Simulation summary

- InGaZnO$_{4}$ (amorphous, low density, 5.53 g/cm³), O atom (bonded to 1 In and 3 Zn at 1.90 to 2.20 Å), defect-free, quenched sample 5: DFT-r2SCAN (remark: such values missed their lab check; a learned potential made the glass) NQCC C_Q for ¹⁷O 2.77 MHz, quadrupolar asymmetry 0.53